First-principles data

crystal	symmetry	system	theory	remark	result
β-Si$_3$N$_4$(0001) covered with NH$_2$ (6.0 nm⁻²) and NH (6.0 nm⁻²)	-	band of the Si-N stretch of NH2 bonded to Si (2 modes per cell) at the reacting site before the step N-H* + SiMe2(NMe2)2 → N-SiMe(NMe2)2* + CH4, 1.5 nm² cell	r2SCAN+rVV10	not checked against measurements	infrared intensity (per cell, field normal to the surface) 44 km/mol
*CH$_3$CH$_2$CH$_2$ → *CH$_3$CHCH$_2$ + *H over Ir(100)	-	-	rev-vdW-DF2	this method missed its lab check	activation barrier from the adsorbed reactant 0.21 eV
magnesium oxide (MgO)	-	Tc at the Mg position, net spin 2 μB at charge +1 and 1 μB at charge 0	HSE06	-	transition level above valence band (+1/0) 4.10 eV; transition level below conduction band (+1/0) 2.44 eV
Si2N2O	Cmc21	Cr on Si's site, net spin 2 μB at charge 0 and 3 μB at charge -1	HISS	this method missed its lab check	transition level above valence band (0/-1) 3.44 eV; transition level below conduction band (0/-1) 3.99 eV
amorphous indium gallium zinc oxide with an atomic ratio of In:Ga:Zn = 1:2:1	-	O atom (bonded to 1 In and 2 Ga at 1.92 to 2.07 Å), defect-free, quenched sample 8	r²SCAN	such values missed their lab check; a learned potential made the glass	quadrupole coupling C_Q of ¹⁷O 5.34 MHz; field-gradient asymmetry η 0.39
amorphous indium gallium zinc oxide with an atomic ratio of In:Ga:Zn = 2:3:1	-	In atom (bonded to 6 O at 2.11 to 2.40 Å), defect-free, quenched sample 6	r²SCAN	such values missed their lab check, which had only other elements; a learned potential made the glass	quadrupole coupling C_Q of ¹¹⁵In 62 MHz; field-gradient asymmetry η 0.77
H$_2$O* → OH* + H* on Mo(110) precovered with 2.9 (CH$_3$)$_3$CN/nm²	-	1.75 nm² cell	harmonic transition-state theory on optB88-vdW//rev-vdW-DF2	the same calculation in rev-vdW-DF2 missed its lab check on clean surfaces' barriers; any barrier to entering the layer is left out	log10 of the reaction probability per collision from the gas (300 °C, if the layer doesn't block it) -0.5
ordered Hf$_{0.5}$Zr$_{0.5}$O$_2$	Pc	C–La defect pair (C$_{O}$–La$_{Hf}$), polar orthorhombic phase, Hf and Zr in alternate (001) planes, charge 0, spin 1/2, on the O site with 2 Hf and 2 Zr at a mean 2.19 Å, about C1 symmetry, nucleus: O with 2 Hf at 2.02 to 2.23 Å and 1 Zr at 2.14 Å, 2.83 Å from the atom with the most spin	r2SCAN on HSE06 geometries	this charge is never the stable one	quadrupole coupling eQVzz/h of ¹⁷O 1.62 MHz; net spin on the atom (in its Voronoi cell) 0.027 electrons
antipolar orthorhombic (Pbca) Hf0.5Zr0.5O2 with La on 6.25% of the cation sites, Gd on 6.25% of the cation sites and compensating vacancies on 3.12% of the O sites	-	stress-free, one quasi-random Hf14Zr14La2Gd2O62 cell	HSE06 on r2SCAN+rVV10 geometries	not checked against measurements; 4f levels left out	highest filled level relative to the polar Pca21 phase's (aligned at the anions) -0.03 eV; lowest empty level relative to the polar Pca21 phase's (aligned at the anions) -0.09 eV
clean GaAs(110) surface	-	etch step *AsH2 + *AsH → *As + AsH3(g) (AsH3 forming from AsH2 and a neighbouring AsH; once the site has reacted with 3 HF), 1.35 nm² cell	RPBE//r2SCAN+rVV10	not checked against measurements; a higher saddle may lie on the way; the initial surface may have a lower form; the reference surface relaxed to a lower form; the saddle covers only a later part of the step	activation barrier 0.95 eV
amorphous In-Ga mixed oxide with a molar In-to-Ga ratio of 1:2	-	In atom (bonded to 6 O at 2.05 to 2.38 Å), defect-free, quenched sample 4	HSE06 on r2SCAN geometries	such values missed their lab check, which had only other elements; a learned potential made the glass	quadrupole coupling C_Q of ¹¹⁵In -216 MHz
Pt(111)-supported Bi3 cluster	-	lowest form found, unreacted with the surface	r2SCAN+rVV10	this method missed its lab check; a larger cell may hold a lower, longer shape; the program warned about an electronic state	binding energy per atom against isolated adatoms (positive if bound) -0.35 eV; energy to detach one atom as an isolated adatom -0.61 eV; binding energy per atom against free atoms (positive if bound) 4.26 eV
ZnTe (F-43m) with Na on 1.56% of the Zn sites (2.8×10²⁰ cm⁻³)	-	periodic array of neutral dopants, at the undoped r2SCAN+rVV10 lattice, no spin-orbit coupling	TASK on r2SCAN geometries	not checked against measurements	Fermi level below the valence band edge 0.095 eV; Fermi level below the conduction band edge 2.700 eV
indium oxide (In$_2$O$_3$)	Ia$\bar{3}$	bixbyite-type structure, in tension along [111], other stresses relaxed	r²SCAN	-	volume change (at 1% tensile strain) 0.4 %; volume change (at 2.5% tensile strain) 0.9 %; volume change (at 5% tensile strain) 1.8 %; volume change (at 7.5% tensile strain) 2.9 %; volume change (at 10% tensile strain) 4.1 %; volume change (at 12.5% tensile strain) 5.3 %
gas-phase silylation YCp3 + SiH4 → Y(SiH3)Cp2 + CpH	-	-	PW6B95-D3(BJ)//ωB97X-D3(BJ)	not checked against measurements; the saddle lies below the separated products	activation enthalpy at 298 K (from separated reactants, singlet path) 110.7 kJ/mol
an O vacancy in amorphous In-Zn oxide (In:Zn = 2:1)	-	mean over sites	HSE06 (relaxed in HSE06)	a learned potential made the glass; not checked against measurements; the RPA puts such levels lower in energy; some of its traps are shallow in r2SCAN, and may ionise in a larger cell; leaves out sites that trap nothing; at some sites another trap is over 1 eV lower	transition level below conduction band (+2/0, after any downhill hop at each charge) -0.66 eV